{"formula": "a-Hf0.5Zr0.5O2/a-SiO2 stack", "case": "O atom (bonded to 2 Zr at 2.02 to 2.06 Å and 1 Hf at 2.20 Å; 2.0 Å from the defect's centre; 3.5 Å into the amorphous Hf0.5Zr0.5O2 from the interface) at an O vacancy (charge 0; 2.7 Å into the amorphous Hf0.5Zr0.5O2 from the interface) in a stack", "xc": "PBEsol ΔSCF on HSE06 geometries", "remark": "atoms' shifts narrowly missed their lab check; one small model of the interface", "core-level O 1s binding-energy shift (relative to the same atom without the defect) [eV]": 0.21, "initial-state part of the O 1s shift (relative to the same atom without the defect) [eV]": 0.33, "final-state (screening) part of the O 1s shift (relative to the same atom without the defect) [eV]": -0.12}
{"formula": "wurtzite gallium mononitride", "case": "In substitutional on Ga next to the Ga vacancy, net spin 3 μB at charge 0 and 2 μB at charge -1", "xc": "HISS", "remark": "the spin is unsure", "mass-weighted displacement ΔQ between the charge states (0/-1) [amu^½ Å]": 1.96, "largest displacement of an atom between the charge states (0/-1) [Å]": 0.12}
{"formula": "amorphous oxide with a metal composition of In:Ga:Zn = 2:1:3", "case": "In atom (bonded to 5 O; to 6 O without the defect; 2.47 Å from the defect) at an O vacancy (charge +2; the missing O was bonded to 3 In and 1 Ga; nearest metals In at 2.2 Å, In at 2.3 Å, In at 2.5 Å, Ga at 2.6 Å and Ga at 3.1 Å)", "xc": "HSE06 on r2SCAN geometries", "remark": "such values missed their lab check, which had only other elements; a learned potential made the glass", "quadrupole coupling C_Q of ¹¹⁵In [MHz]": 126}
{"formula": "CH3CHCH2 adsorbed on the (131) surface of C54-phase TiSi2 with mixed Si/Ti termination (lattice parameters a < b < c)", "xc": "rev-vdW-DF2", "shortest bond from adsorbate C to surface Si [Å]": 1.94, "shortest bond from adsorbate C to surface Ti [Å]": 2.61, "shortest bond from adsorbate H to surface Ti [Å]": 2.05, "longest C-H bond length within the adsorbate [Å]": 1.14, "C-C bond length within the adsorbate [Å]": 1.53}
{"formula": "Ge vacancy near the interface of a HfO2/SiO2 bilayer on Si0.75Ge0.25(001) strained to match Si", "case": "7.3 Å into the Si0.75Ge0.25 from interface 4, the lower (001) face of Si0.75Ge0.25 against SiO2, at a site bonded to 1 Ge + 3 Si", "xc": "hybrid DFT (HSE06)", "remark": "one site in one model; the defect moves or rebonds away from this site; not converged with the cell's size; this method missed its lab check", "vertical level above valence band of Si0.75Ge0.25 (charge 0 to -1) [eV]": 0.43, "relaxation energy after the vertical transition (charge 0 to -1) [eV]": 0.15, "vertical level above valence band of Si0.75Ge0.25 (charge -1 to 0) [eV]": 0.17, "relaxation energy after the vertical transition (charge -1 to 0) [eV]": 0.11, "mass-weighted displacement ΔQ between the charge states (0/-1) [amu^½ Å]": 2.5}
{"formula": "Cu", "sg": "Fm-3m", "case": "Co-S pair (Co on Cu's site and S on Cu's site), 108-site supercell", "xc": "RPBE on rescaled r2SCAN geometries", "remark": "the same calculation in r2SCAN missed its lab check on indium's pairs in Cu and Ag", "binding energy (of the most stable configuration found, positive if they attract) [eV]": 0.130}
{"formula": "hydroxylated α-Al2O3(0001) surface with 15.3 bridging OH groups per nm²", "case": "band of the rock of CH3 bonded to C (mixed with the bend of OH bonded to two Al; 5 modes per cell) at the reacting site after the step Ru(dmbd)(CO)3 → Ru(dmbd)(CO)2* + CO (dmbd = 2,3-dimethylbutadiene), 1.4 nm² cell", "xc": "DFT (PBEsol)", "remark": "such values missed their lab check in r2SCAN+rVV10; the product may have lower forms", "harmonic wavenumber (intensity-weighted mean) [cm-1]": 976}
{"formula": "Ru(0001) surface with a (2×2) overlayer of O in hcp hollows at 0.25 ML coverage", "case": "band of the umbrella of CH3 bonded to Pt (the higher in wavenumber of 2 such; one mode per cell) at the reacting site after the step Pt(MeCp)Me3 → C9H15Pt* + H* (Pt(MeCp)Me3 dissociates at a C-H bond of the ring's methyl), 1.0 nm² cell", "xc": "rev-vdW-DF2", "remark": "such values missed their lab check in r2SCAN+rVV10; the product may have lower forms", "harmonic wavenumber [cm-1]": 1245}
{"formula": "amorphous Si3N4 with 4.3 NH2 and 4.3 NH per nm²", "case": "etch step (*N)3Si(OH) + H2O(g) + H2O(g) → (*N)2Si(OH)2 + *NH + H2O(g) (H2O breaking the Si-N back bond, with a second H2O as the proton's relay), at the Si that starts bonded to O at 1.65, N at 1.73, N at 1.78 and N at 1.79 Å, whose 1.78 Å bond breaks, 1.16 nm² cell", "xc": "r2SCAN+rVV10", "remark": "one patch of a glass that a learned potential made; one site of one small amorphous model; the surface is metastable, as it has a lower form", "lower bound on the transition state's imaginary frequency [cm-1]": 921}
{"formula": "the reaction Hf(CH3)2Cp2* → Hf(CH2)(CH3)Cp2* + H* on Si-terminated HfSi(210) (axes b < c < a)", "xc": "harmonic transition-state theory on RPBE//rev-vdW-DF2", "log10 of the forward rate constant in s⁻¹ (200 °C)": 1.4, "log10 of the forward rate constant in s⁻¹ (300 °C)": 3.4, "log10 of the forward rate constant in s⁻¹ (400 °C)": 4.8, "log10 of the backward rate constant in s⁻¹ (300 °C, per site at unit coverages)": 8.0, "log10 of the reaction probability per collision from the gas (300 °C)": -15.5}
{"formula": "adsorbate-free buckled-dimer Si(100)-p(2×2) surface", "case": "one impact of a neutral 25 eV C atom, incident along the normal, on a line that passes 1.79 Å from Si at the top and 0.84 Å from Si 1.4 Å below the top, slab at 0 K, depths below the host's highest atom, negative above it", "xc": "r2SCAN molecular dynamics", "remark": "one trajectory, not a mean", "kinetic energy of the projectile (at 0.4 fs) [eV]": 25.31, "kinetic energy of the projectile (at 3.6 fs) [eV]": 25.72, "kinetic energy of the projectile (at 6.6 fs) [eV]": 26.46, "kinetic energy of the projectile (at 9.7 fs) [eV]": 27.53, "kinetic energy of the projectile (at 12.6 fs) [eV]": 28.59, "kinetic energy of the projectile (at 15.6 fs) [eV]": 27.26}
{"formula": "Si2Cl6(ads) on bare monoclinic-phase HfO2(001)", "case": "coverage 0.95 per nm², intact", "xc": "r2SCAN+rVV10", "remark": "the surface is metastable, as it has a lower form; at best metastable, as a reacted form is lower in r2SCAN+rVV10", "net Bader charge on the adsorbate [e]": 0.18, "vacuum level shift on adsorption [eV]": 0.58}
{"formula": "wurtzite ZnO", "sg": "P63mc", "case": "Ag on Zn's site next to a vacancy of Zn, charge -2, spin 1/2, about Cs symmetry", "xc": "hybrid DFT (HSE06)", "net spin on all the Ag atoms [electrons]": 0.45, "net spin on all the O atoms [electrons]": 0.53, "net spin on all the Zn atoms [electrons]": 0.02}
{"formula": "individual B atom on the (111) surface of Pt", "xc": "transition-state theory on PBEsol with r2SCAN+rVV10's prefactor", "remark": "the same calculation in r2SCAN+rVV10 missed its lab check on barriers", "rate per path of hopping in the easiest direction (25 °C) [s⁻¹]": 19000, "rate per path of hopping in the easiest direction (100 °C) [s⁻¹]": 1.1e+06, "rate per path of hopping in the easiest direction (250 °C) [s⁻¹]": 1.1e+08, "rate per path of hopping in the easiest direction (400 °C) [s⁻¹]": 1.5e+09}
{"formula": "the reaction Al(CH3)2Cl* → Al(CH3)2* + Cl* on Al/Ni-terminated NiAl(110) precovered with 22.4 Ni per nm²", "case": "0.94 nm² cell", "xc": "rev-vdW-DF2", "remark": "this method missed its lab check on clean surfaces' barriers; the surface itself rearranges; the layer rearranges into a higher form than its reference, and a lower one may exist", "energy of the transition state relative to the gas-phase reactant [eV]": -1.95, "energy of the transition state less that on the clean surface, both relative to the gas [eV]": -0.99}
{"formula": "gaseous Mn(OH)(acac)", "case": "name: (acetylacetonato)(hydroxo)manganese", "xc": "ωB97M-V//ωB97X-D3(BJ)", "remark": "spin-contaminated", "C 2p share of the extra electron's orbital in the relaxed anion [%]": 61, "O 2p share of the extra electron's orbital in the relaxed anion [%]": 18, "H 1s share of the extra electron's orbital in the relaxed anion [%]": 9, "Mn 3d share of the extra electron's orbital in the relaxed anion [%]": 7, "share of the extra electron's orbital in the relaxed anion that lies outside the free atoms' occupied shells [%]": 5, "root-mean-square radius of the extra electron's orbital in the relaxed anion [Å]": 2.1}
{"formula": "reactant complex of the gas-phase abstraction Ru(C6H6)(chd) + F → Ru(cyclo[CH2CHCHCHCHCH])(C6H6) + HF", "case": "doublet; chd: 1,3-cyclohexadiene", "xc": "PBE0-D3(BJ)//ωB97X-D3(BJ)", "remark": "not checked against measurements", "enthalpy at 298 K relative to the separated reactants [kJ/mol]": -230.9}
{"formula": "elementary step SiH3Cl* → SiH2Cl* + H* on CoSi(100) (Co/Si termination, CO precoverage 3.4 nm⁻²)", "case": "1.17 nm² cell", "xc": "r2SCAN+rVV10//rev-vdW-DF2", "remark": "not checked against measurements; it may split as it lands; the slab's lower magnetic state isn't used", "reaction energy (each species adsorbed separately) [eV]": -0.23}
{"formula": "amorphous Ga-Zn-O with Ga:Zn = 2:1", "case": "O atom (bonded to 2 Ga and 1 Zn; 2.62 Å from the defect) at interstitial H (charge -1; as a hydroxyl; nearest metals Ga at 2.4 Å, Zn at 2.7 Å, Ga at 2.8 Å, Ga at 3.0 Å and Ga at 3.0 Å)", "xc": "LAK on r2SCAN geometries", "remark": "such values missed their lab check; a learned potential made the glass; metals trap two of the electrons", "quadrupole coupling C_Q of ¹⁷O [MHz]": 5.04}
{"formula": "amorphous SiO2 with 4.1 OH per nm²", "case": "band of the Si-O stretch of O bonded to Mo and Si (mixed with the symmetric Mo-O stretch of O bonded to Mo and Si; the higher in wavenumber of 2 such; one mode per cell) at the reacting site before the step O-H* + (O)2MoCl3* → (O)3MoCl2* + HCl (earlier: MoCl5 binds at O-H and loses Cl as HCl, then the grafted group loses Cl as HCl to another O-H), 1.5 nm² cell", "xc": "DFT (PBEsol)", "remark": "such values missed their lab check in r2SCAN+rVV10; one small patch, and a learned potential made the glass", "harmonic wavenumber [cm-1]": 939}
{"formula": "reaction IrO(Cp)* → IrO* + (Cp)* on Ir(100)", "xc": "rev-vdW-DF2", "remark": "this method puts whole depositions too far uphill; an adsorbate's ring lies on the surface, and has nearly left its metal", "reaction energy (each species adsorbed separately) [eV]": -1.33}
{"formula": "monoclinic zirconium(IV) oxide", "case": "La substitutional on Zr next to the O vacancy, charge 0, spin 1/2, on the O site with 3 Zr at a mean 2.09 Å, about C1 symmetry, nucleus: Zr with 7 O at 2.04 to 2.29 Å, 3.46 Å from the atom with the most spin", "xc": "hybrid DFT (HSE06)", "remark": "hardly checked against measurements for such a metal; much of the isotropic part may be the PAW potential's error; the isotropic part is numerically unsure by about 3 MHz; the orbital term is left out, and may be large; the isotropic part lacks core polarization", "principal ⁹¹Zr hyperfine value (smallest in size) [MHz]": -7.27, "principal ⁹¹Zr hyperfine value (middle in size) [MHz]": -7.89, "principal ⁹¹Zr hyperfine value (largest in size) [MHz]": -9.56}
{"formula": "gaseous CoCp", "case": "name: (cyclopentadienyl)cobalt", "xc": "binary-encounter-Bethe (BEB) theory on G0W0 levels//ωB97X-D3(BJ)", "remark": "not checked against measurements", "electron-impact ionization rate coefficient (Maxwellian electrons, kT = 2 eV) [m³/s]": 1.2e-15, "electron-impact ionization rate coefficient (Maxwellian electrons, kT = 3 eV) [m³/s]": 6.5e-15, "electron-impact ionization rate coefficient (Maxwellian electrons, kT = 5 eV) [m³/s]": 3.1e-14, "electron-impact ionization rate coefficient (Maxwellian electrons, kT = 10 eV) [m³/s]": 1.3e-13}
{"formula": "amorphous Ga-Zn oxide (Ga:Zn = 1:2)", "case": "O atom (of a hydroxyl; neighbours Ga at 1.94 Å (which has 4 O), Zn at 2.04 Å (4 O), Zn at 2.18 Å (2 O); H at 1.005 Å; 1.01 Å from the defect) at interstitial H (charge -1; as a hydroxyl; nearest metals Ga at 2.5 Å, Zn at 2.6 Å, Zn at 2.7 Å, Zn at 2.8 Å and Ga at 2.8 Å)", "xc": "DFT (r2SCAN)", "remark": "such values missed their lab check; a learned potential made the glass; metals trap two of the electrons, and in HSE06 such forms are almost never as stable as charge +1", "quadrupole coupling C_Q of ¹⁷O [MHz]": -4.00, "field-gradient asymmetry η": 0.37}
{"formula": "threefold-coordinated Ge atom bonded to two Ge and one O, close to the GeO2/Ge(001) interface", "case": "0.9 Å into the Ge from interface 1, total charge 0, reaction: Ge-H + NH3 → Ge-NH2 + H2", "xc": "hybrid DFT (HSE06)", "remark": "one path at one site in one model; the bonds that change differ from those named; an end point may not be fully relaxed; may include a change elsewhere in the stack; more than one step, with one saddle converged; not checked against measurements", "reverse barrier [eV]": 1.93}
{"formula": "amorphous In-Zn-O with In:Zn = 1:1", "case": "O atom (bonded to 1 In and 3 Zn; 2.40 Å from the defect) at an O vacancy (charge 0; the missing O was bonded to 2 In and 2 Zn; nearest metals In at 1.4 Å, Zn at 1.7 Å, In at 2.6 Å, Zn at 2.7 Å and Zn at 3.0 Å)", "xc": "LAK on r2SCAN geometries", "remark": "such values missed their lab check; a learned potential made the glass; it may ionize in a larger cell", "quadrupole coupling C_Q of ¹⁷O [MHz]": 1.19}
{"formula": "protolytic cleavage of a ligand from AlH(CH3)2 by (CH3)3CNH2 yielding Al((CH3)3CNH)(CH3)2 and H2 in the gas phase", "xc": "transition-state theory with Eckart tunneling on ωB97M-V//ωB97X-D3(BJ)", "remark": "this method missed its lab check on rates", "log10 of the reaction probability per collision (100 °C, high-pressure limit)": -6.4, "log10 of the reaction probability per collision (200 °C, high-pressure limit)": -6.4, "log10 of the reaction probability per collision (300 °C, high-pressure limit)": -6.3, "log10 of the reaction probability per collision (400 °C, high-pressure limit)": -6.2}
{"formula": "the aqueous cleavage of the Si-H bond of Si(SiH3)3-H (a cluster model of silicon) by HF", "case": "4 further explicit waters, etchant at 1 mol/L, associative path", "xc": "ωB97M-V/SMD//B3LYP-D4", "remark": "this method missed its lab check", "Gibbs energy barrier at 25 °C (largest rise from the reactants or any minimum reached first) [kJ/mol]": 92.5, "log10 of the Eyring rate per bond in s⁻¹ (25 °C, 1 mol/L of etchant)": -3.4, "log10 of the second-order Eyring rate constant per bond in L mol⁻¹ s⁻¹ (25 °C, dilute limit)": -3.4}
{"formula": "amorphous In-Ga-O with In:Ga = 1:2", "case": "O atom (bonded to 2 In and 2 Ga; 3.92 Å from the defect) at interstitial H (charge -1; as a hydroxyl; nearest metals Ga at 2.4 Å, In at 2.8 Å, Ga at 2.9 Å, Ga at 3.1 Å and Ga at 3.4 Å)", "xc": "HSE06 on r2SCAN geometries", "remark": "such values missed their lab check; a learned potential made the glass; metals trap two of the electrons, and in HSE06 such forms are almost never as stable as charge +1", "quadrupole coupling C_Q of ¹⁷O [MHz]": 1.85}
{"formula": "gaseous CoOCl2", "case": "name: dichlorooxocobalt", "xc": "G0W0@ωB97X-D3(BJ)//ωB97X-D3(BJ)", "remark": "not checked against measurements", "binding energy of occupied level 13 (counted from the highest, with levels of like energy grouped) [eV]": 14.2, "binding energy of occupied level 14 (counted from the highest, with levels of like energy grouped) [eV]": 14.6, "binding energy of occupied level 15 (counted from the highest, with levels of like energy grouped) [eV]": 15.3, "binding energy of occupied level 16 (counted from the highest, with levels of like energy grouped) [eV]": 15.4, "binding energy of occupied level 17 (counted from the highest, with levels of like energy grouped) [eV]": 15.6, "binding energy of occupied level 18 (counted from the highest, with levels of like energy grouped) [eV]": 16.4}
{"formula": "P_Ru in a-Ru37Ta37N26", "case": "mean over sites", "xc": "DFT (r2SCAN)", "remark": "a learned potential made the glass", "Bader charge of P [e]": -0.82, "Bader volume of P [Å³]": 15.8, "magnetic moment of P [μB]": 0, "distance from P to its nearest atom [Å]": 2.40}
{"formula": "cadmium-doped γ-InSe, R3m, with Cd substituting for 2% of the In atoms (3.4×10²⁰ /cm³)", "case": "bulk layered crystal, periodic array of neutral dopants, site beside 3 Se and 1 In (in its layer's upper half, along z), at the undoped r2SCAN+rVV10 lattice, site symmetry 3m, no spin-orbit coupling", "xc": "TASK on r2SCAN+rVV10 geometries", "remark": "the same calculation in HSE06 missed its lab check; another form is close in energy, and other methods may prefer it", "optical effective mass along c (undoped host with as many holes in rigid bands) [m_e]": 0.238, "optical effective mass perpendicular to c (undoped host with as many holes in rigid bands) [m_e]": 1.33}